Simulation summary

According to r²SCAN+rVV10, the etch step (*Ge)GeF3 + *Ge-F → *Ge + *Ge + GeF4(g) (GeF4 leaving, with a neighbour's F; once the site has reacted with 2 F2) on fluorine-terminated germanium (110) with one Ge-F bond per top-layer atom (cell area 1.36 nm²) (remark: this method missed its lab check on barriers) has an activation energy of 1.10 eV. According to rev-vdW-DF2//r²SCAN+rVV10, the etch step (*O)SiF2(CH3) + HF(g) + NH3(g) → *OH + NH3(g) + SiF3(CH3)(g) (HF breaking the last Si-O back bond, with NH3 as the proton's relay) on hydroxylated (101) face of α-cristobalite (SiO$_2$) bearing 4.9 Q³ silanols per nm² (cell area 1.63 nm²) (remark: r2SCAN+rVV10 missed its lab check on barriers; a barrierless path may exist; a higher saddle may lie on the way; a proton is already shared or passed in the adsorbed state; the saddle covers only a later part of the step) has a reaction barrier measured from the adsorbed initial state of 0.74 eV and an overall activation barrier including desorption (largest uphill energy difference from any state to a later one) of 1.73 eV. According to r²SCAN+rVV10, the reaction SnH4(g) → SnH3* + H* (dissociative adsorption) at the two atoms of the upper terrace's last dimer (bare Si and bare Si) on clean vicinal Si(001)-2×1 with rebonded SB steps (4.73 nm² supercell) (remark: this method missed its lab check on barriers; no saddle was found; the steps were kept buckled, though a level form with spins is lower in some methods) has a barrier height with respect to the start of the path of 0.00 eV. According to HSE06-D3(BJ)//r²SCAN+rVV10, the etch step (*N)2(*NH)TiF + HF(g) + H2O(g) → (*N)2TiF2···*NH2 + H2O(g) (HF adding across the Ti-N back bond (to *NH), with H2O as the proton's relay; Ti in place of the reacting Si atom) on β-Si$_3$N$_4$(0001) with NH$_2$ and NH coverages of 6.0 and 6.0 nm⁻² (cell area 1.50 nm²) (remark: r2SCAN+rVV10 missed its lab check on barriers; a lower path may exist) has a reaction barrier measured from the adsorbed initial state of 1.07 eV. According to r²SCAN+rVV10, the reaction BCl* → B* + Cl* (decomposition of an adsorbed fragment; the group's Cl moves to a surface Si atom that is two bonds from its site) bridging the two atoms of one dimer (Si and Si) on otherwise clean Si0.5Ge0.5(001)-2×1, strained to the lattice of Si (−2.0%) (2.36 nm² cell) (remark: this method missed its lab check on barriers; may be too high, as neighbouring dimers tilt alike at a saddle; one random arrangement of the alloy) has an activation energy of 1.07 eV and a reverse barrier of 0.62 eV.